{"formula": "the gas-phase abstraction SiH(N(CH3)2)3 + F → Si(N(CH3)2)3 + HF", "xc": "PBE0-D3(BJ)//ωB97X-D3(BJ)", "ΔH of reaction at 298 K [kJ mol⁻¹]": -174.2}
{"formula": "amorphous InGaZnO_x (In/Ga/Zn molar ratio 1/3/2)", "case": "O atom (bonded to 1 In, 2 Ga and 1 Zn at 1.88 to 2.29 Å), non-defective cell, melt-quench realization 6", "xc": "HSE06 on r2SCAN geometries", "remark": "such values missed their lab check; a learned potential made the glass", "electric quadrupole coupling constant C_Q of the O-17 nucleus [MHz]": 2.78}
{"formula": "Pt at the Σ19 (116)[1-10] STGB in bcc Mo", "case": "area per solute atom of 0.61 nm²", "xc": "PBEsol", "remark": "only its sign in r2SCAN was checked against measurements", "Rice-Wang embrittlement energy per solute atom, signed negative for embrittlers and positive for cohesion enhancers, solute at its lowest-energy site on either fracture surface [eV]": -0.36}
{"formula": "gas-phase ligand exchange Ir(EtCp)(CO)2 + AlH3 → IrH(CO)2 + AlH2(EtCp)", "xc": "ωB97X-D3(BJ)", "interatomic distance R(Ir-H) of the newly created bond in the first product [Å]": 1.54, "Mayer bond order between the newly bonded Ir and H atoms in the first product": 0.97, "Ir Hirshfeld charge (first product) [e]": -0.01, "new Al–C bond length in the second product [Å]": 2.22, "MBO of the newly formed Al–C bond in product 2": 1.87, "q(Al) (Hirshfeld, second product) [e]": 0.39}
{"formula": "ordered Mg0.5Zn0.5O", "sg": "#26", "case": "Gd at the Zn position (GdZn), chemically ordered alloy, growth conditions giving the lowest formation energy, Δμ(Gd) = -4.45 eV, Δμ(Zn) = 0 eV with respect to elemental Gd and Zn", "xc": "r2SCAN with HSE06 band edges + a hydrogenic model with r2SCAN's band mass", "remark": "the host itself is unstable; the chemical potentials are unsure; the guest's 4f shell is frozen; not checked against measurements", "E_f(q = 0, EF = E_VBM) [eV]": 1.98}
{"formula": "H loss from cyclic CH2CH2CH2CH2CH* to cyclic CH2CH2CH2CHCH* and adsorbed H on Si-terminated Mo5Si3(110)", "xc": "harmonic transition-state theory on optB88-vdW//rev-vdW-DF2", "remark": "the same calculation in rev-vdW-DF2 missed its lab check on barriers", "log10(k1/s⁻¹), forward step, T = 200 °C": 2.9, "log10(k1/s⁻¹), forward step, T = 300 °C": 4.6, "log10(k1/s⁻¹), forward step, T = 400 °C": 5.8, "log10 of the reverse rate constant in s⁻¹ at 300 °C, per site at unit coverages": -0.3}
{"formula": "amorphous In-Zn oxide (In:Zn = 1:2)", "case": "In atom (bonded to 5 O; 3.69 Å from the defect) at an O vacancy (charge +2; the missing O was bonded to 3 Zn; nearest metals Zn at 2.1 Å, Zn at 2.2 Å, Zn at 2.8 Å, Zn at 2.8 Å and Zn at 3.2 Å)", "xc": "HSE06 on r2SCAN geometries", "remark": "such values missed their lab check, which had only other elements; a learned potential made the glass", "¹¹⁵In quadrupolar coupling constant C_Q [MHz]": 308}
{"formula": "RuAl", "sg": "#221", "case": "vacancy-mediated La diffusion, substituting for Al, as a complex with a vacant Al site", "xc": "RPBE on r2SCAN geometries", "remark": "not checked against measurements; a structure wasn't relaxed in its final electronic state; an upper bound; activation energies built on it missed their lab check", "migration barrier in all three dimensions [eV]": 3.49, "maximum saddle-point energy of the dopant-moving jumps, with the lowest dopant–vacancy pair as zero [eV]": 1.64}
{"formula": "α-cristobalite SiO2(101) surface with 4.9 single silanol groups per nm²", "case": "band of the O-H stretch of weakly hydrogen-bonded OH bonded to Hf and Si (one mode per cell) at the reacting site after the step O-Hf(OMe)3* + H2S → O-Hf(OMe)2(SH)* + MeOH (earlier: Hf(OMe)4 monomer binds at O-H and loses OMe as MeOH), cell area 1.6 nm²", "xc": "r2SCAN+rVV10", "remark": "such values missed their lab check in r2SCAN+rVV10; the product may have lower forms; rough for a hydrogen-bonded group", "0→1 transition wavenumber (Morse oscillator estimate) [1/cm]": 3419}
{"formula": "zincblende Si0.5Ge0.5", "case": "P at the Ge position paired with an interstitial O atom (P_Ge–O_i), an ordered alloy, charge 0, spin 1/2, about Cs symmetry, nucleus: Si with 4 Ge at 2.40 to 2.41 Å, 5.98 Å from the atom with the most spin, mean of 2 alike", "xc": "r2SCAN on HSE06 geometries", "remark": "this charge is never the stable one; probably depends on the cell's size; sensitive to the k-mesh", "integrated spin magnetization in the atom's Voronoi volume [electrons]": 0.019}
{"formula": "one Mg atom on free-standing monolayer 1H-MoTe2 with O in place of one Te of the upper face", "xc": "HSE06+rVV10 on r2SCAN+rVV10 geometries", "remark": "the same calculation in r2SCAN+rVV10 missed its lab check", "binding strength at the deepest site, measured from the isolated atom (positive if bound) [eV]": 1.30, "energy at the penetration transition state, referenced to the free atom [eV]": 1.17, "most favourable site energy, adatom on the perfect sheet taken as zero [eV]": -0.92, "transition-state energy for passing through the sheet, relative to an adatom on the pristine sheet [eV]": 1.55}
{"formula": "hexagonal BN", "case": "B antisite on the N site paired with a N antisite on the B site (BN–NB), at the measured lattice, charge +1, spin 1/2, about Cs symmetry, nucleus: B with 3 N at 1.39 to 1.55 Å, 2.45 Å from the atom with the most spin", "xc": "HSE06", "remark": "in a test radical the isotropic part was over 25% off the all-electron value", "isotropic component of the boron-11 hyperfine interaction [MHz]": -9.42, "b(¹¹B) (A∥ = a + 2b) [MHz]": -1.38}
{"formula": "one Nb atom on free-standing monolayer 1T-SnS2 with two S vacancies, one in each face and as close as they can be", "xc": "RPBE on r2SCAN+rVV10 geometries", "remark": "the same calculation in r2SCAN+rVV10 missed its lab check; a lower state that displaces an atom of the sheet isn't counted", "binding strength at the deepest site, measured from the isolated atom (positive if bound) [eV]": 6.13, "most favourable site energy, adatom on the perfect sheet taken as zero [eV]": -0.97}
{"formula": "wurtzite GaN", "sg": "#186", "case": "Os at the Ga position (OsGa), charge 0, spin 1/2, about Cs symmetry, nucleus: Os with 4 N at 1.98 to 2.07 Å, part of the defect and with the most spin", "xc": "HSE06", "integrated spin magnetization in the atom's Voronoi volume [electrons]": 0.635, "site-projected net spin of s character (PAW sphere) [electrons]": 0.057, "p contribution to the site's PAW-sphere spin magnetisation [electrons]": 0.017, "integrated d spin density inside the atomic PAW sphere [electrons]": 0.515, "f component of the site's PAW-sphere spin magnetisation [electrons]": 0.001}
{"formula": "diamond cubic Si", "sg": "#227", "case": "Pt on a lattice site paired with S on a lattice site (PtSi–SSi), charge 0, spin 1, about C3v symmetry, nucleus: Pt with 3 Si at 2.32 to 2.33 Å and 1 S at 2.42 Å, part of the defect and with the most spin", "xc": "r2SCAN on HSE06 geometries", "remark": "transition-metal guests' couplings missed their lab check; the ground state is unsure; sensitive to the k-mesh; rough, as it's sensitive to the k-mesh; the orbital term is left out, and may be large; in a test radical the isotropic part was over 25% off the all-electron value", "axial component (A∥ − A_iso)/2 of the ¹⁹⁵Pt hyperfine tensor [MHz]": -134}
{"formula": "monoclinic ZrO2", "sg": "P21/c", "case": "Mn on Zr's site, charge 0, spin 3/2, about C1 symmetry, nucleus: Zr with 7 O at 2.06 to 2.28 Å, 3.3 Å from the atom with the most spin", "xc": "DD-PBE0 on HSE06 geometries", "integrated spin magnetization in the atom's Voronoi volume [electrons]": 0.005}
{"formula": "a-InGaO (In:Ga = 1:2)", "case": "Ga atom (bonded to 5 O; to 4 O without the defect; 2.13 Å from the defect) at an O vacancy holding one H (charge -1; as H on metal; the missing O was bonded to 3 Ga; nearest metals Ga at 1.9 Å, Ga at 2.1 Å, Ga at 2.4 Å, Ga at 2.7 Å and Ga at 3.4 Å)", "xc": "LAK on r2SCAN geometries", "remark": "such values missed their lab check; a learned potential made the glass; it may ionize in a larger cell; metals trap two of the electrons, and in HSE06 such forms are almost never as stable as charge +1; the sign means little, as η is near 1", "quadrupole interaction constant C_Q of the ⁷¹Ga nucleus [MHz]": -15.8}
{"formula": "2H-WS2", "sg": "P63/mmc", "case": "interstitial H, net spin 0 μB at charge +1 and 1 μB at charge 0, in a metastable form at charge +1", "xc": "r2SCAN", "remark": "this method missed its lab check", "(+/0) thermodynamic transition level above the valence band edge [eV]": 0.69, "(+/0) thermodynamic transition level below the conduction band edge [eV]": 0.40}
{"formula": "gaseous MgMe2", "case": "name: dimethylmagnesium", "xc": "G0W0@ωB97X-D3(BJ)//ωB97X-D3(BJ)", "electron binding energy of occupied level 1, numbered downward from the highest with degenerate levels taken together [eV]": 8.9}
{"formula": "CoSi2", "sg": "#225", "case": "interstitial He atom (He_i), helium pressure of 1 bar, provided no compound is formed", "xc": "r2SCAN+rVV10 on rescaled r2SCAN geometries", "remark": "not checked against measurements", "base-10 logarithm of the solid solubility of helium at 100 °C in atoms per matrix atom": -35.0, "base-10 logarithm of the solid solubility of helium at 400 °C in atoms per matrix atom": -22.6, "base-10 logarithm of the solid solubility of helium at 800 °C in atoms per matrix atom": -16.8}
{"formula": "amorphous Ga-Zn oxide (Ga:Zn = 5:1)", "case": "102 O atoms, defect-free, quenched sample 5", "xc": "r2SCAN", "remark": "not checked against measurements; a learned potential made the glass", "average initial-state O 1s binding energy shift of the 33 atoms bonded to 2 Ga and 1 Zn, relative to the average over all O atoms [eV]": -0.11, "O 1s XPS binding energy shift from the all-O average (initial-state approximation, mean of the 52 sites coordinated to 3 Ga) [eV]": 0.15, "average initial-state O 1s binding energy shift of the 6 atoms bonded to 3 Ga and 1 Zn, relative to the average over all O atoms [eV]": 0.22, "O 1s XPS binding energy shift from the all-O average (initial-state approximation, mean of the 3 sites coordinated to 4 Ga) [eV]": -0.14, "average initial-state O 1s binding energy shift of the 4 atoms bonded to 1 Ga and 2 Zn, relative to the average over all O atoms [eV]": -0.49}
{"formula": "gas-phase dissociative ionization e⁻ + SnMe2(iPr) → SnMe2 + iPr⁺ + 2 e⁻", "xc": "CCSD(T)//ωB97X-D3(BJ)", "remark": "not checked against measurements", "thermochemical onset at 0 K [eV]": 8.80}
{"formula": "the reaction RhCl(CO)2* + Si* → Rh(CO)2* + SiCl* on Si-terminated MnP-type RhSi(011) (axes b < a < c) precovered with 12.6 Si per nm²", "case": "1.58 nm² cell", "xc": "RPBE//rev-vdW-DF2", "remark": "the search may have missed a lower arrangement of the layer", "transition-state destabilisation relative to the clean surface, both energies referenced to the gas (positive = less stable) [eV]": 0.58}
{"formula": "amorphous InGaZnO_x (In/Ga/Zn molar ratio 5/1/6)", "case": "O atom (bonded to 1 In and 3 Zn; 2.99 Å from the defect) at an O vacancy holding one H (charge +1; as H on metal; the missing O was bonded to 3 In and 1 Zn; nearest metals Zn at 2.0 Å, In at 2.3 Å, In at 2.4 Å, In at 2.8 Å and In at 2.8 Å)", "xc": "r2SCAN", "remark": "such values missed their lab check; a learned potential made the glass", "electric quadrupole coupling constant C_Q of the O-17 nucleus [MHz]": 2.12, "EFG tensor asymmetry": 0.45}
{"formula": "VSi2", "sg": "#180", "case": "free-standing (0001) nanofilm (thickness 1.48 nm), 7 atomic layers thick, [10-10] transport direction, T = 300 K", "xc": "r2SCAN", "remark": "not checked against measurements; magnetic here, unlike the bulk, perhaps spuriously", "width-normalised Sharvin conductance GSh/W [G₀/nm]": 5.00, "G_ballistic/A [×10¹⁵ S/m²]": 0.263, "ballistic conductance per unit area relative to bulk": 0.653, "σ/σ_bulk (same constant τ)": 0.798, "ratio of majority-spin to total ballistic conductance [%]": 44}
{"formula": "solid Fe(C10H14O2)(CO)3 (C10H14O2 has SMILES CCCC(=O)OC1=CC=CCC1)", "case": "molecular solid, space group: P21/c, formula units per primitive cell: 4", "xc": "rev-vdW-DF2", "remark": "this method missed its lab check on differences between like compounds; melting and decomposition are ignored; this method overstates metal-organics' vapor pressures, on average over tenfold; this functional's sublimation energies depend on the pseudopotentials", "log10 of the 25 °C saturation vapor pressure in Pa": -1.6, "log10 of the 50 °C saturation vapor pressure in Pa": -0.2, "log10 of the 100 °C saturation vapor pressure in Pa": 2.1, "log10 of the 150 °C saturation vapor pressure in Pa": 3.9, "sublimation temperature at 1 Torr vapor pressure [K]": 373}
{"formula": "solution-phase oxidation of the Ge-Ge linkage of GeH(GeH3)(OH)-GeH3 (a molecular cluster representing germanium) by H2O2 together with NH3 in water", "case": "one-step oxidation mechanism, with 3 additional explicit waters, etchant as a preformed complex at 1 M", "xc": "B3LYP-D4/C-PCM", "remark": "this method missed its lab check; ωB97M-V's barriers for Ge and SiGe are far above those from measured etch rates", "rise in G at 25 °C evaluated between the same two points as the ωB97M-V barrier [kJ mol⁻¹]": 98.7}
{"formula": "elementary step CH3OH* → CH3* + OH* over Ru(0001) in the presence of 5.9 preadsorbed C2H5 species per nm²", "case": "surface cell area 1.02 nm²", "xc": "RPBE//rev-vdW-DF2", "remark": "not checked against measurements", "reaction energy at infinite separation of the adsorbed species [eV]": 0.47}
{"formula": "Rh(111) (clean surface)", "case": "ordered monolayer of the thiol C12H23F3S (R-SH → RS* + ½ H2, R = 12,12,12-trifluorododecyl), Γ = 4.02 molecules nm⁻², 1/cell", "xc": "BEEF-vdW on rev-vdW-DF2 geometries", "remark": "not checked against measurements", "reaction energy per molecule relative to the uncoated surface and gas-phase molecules (negative = favorable) [eV]": -2.40, "work function of the bare surface [eV]": 5.36}
{"formula": "interstitial O near the interface of amorphous HfO2 on amorphous InGaZnO4", "case": "0.7 Å into the amorphous InGaZnO4 from interface 2, bonded to 1 Hf + 1 In + 1 O at charge +1, bonded to 2 Hf + 1 In at charge -2, Fermi level at the VBM of amorphous InGaZnO4, against O2 molecules", "xc": "r2SCAN", "remark": "one site in one model; the defect moves or rebonds away from this site; not checked against measurements", "formation energy of the -2 charge state [eV]": 3.29}
{"formula": "Zr impurity replacing Hf at the 180° DW on (010) in the polar o-phase (Pca2_1) of Hf0.5Zr0.5O2", "case": "tetragonal pattern retained, polar layers in registry, alternating cation planes along c, -1% biaxial strain perpendicular to the polar axis, charge state 0, defect at fractional (0, 0, 0) of the non-polar parent, 53 Å² of wall area per defect", "xc": "r2SCAN on r2SCAN+rVV10 geometries", "remark": "not checked against measurements", "trapping energy of the defect at the domain wall, positive if attractive [eV]": 0.026, "absolute difference in defect energy between the two domains [eV]": 0.000}
{"formula": "zincblende InP", "case": "Pt at the In position (PtIn), minimum-energy configuration at every charge state", "xc": "DD-r2SCAN", "remark": "the spin is unsure", "Ω_rel at q = 0 [Å³]": -13.2, "biaxial strain coefficient of the formation energy, (001) plane, tensile strain positive, charge state q = 0 [meV/%]": 53, "formation energy change per unit tensile strain under [110] uniaxial stress, defect charge 0 [meV/%]": 26}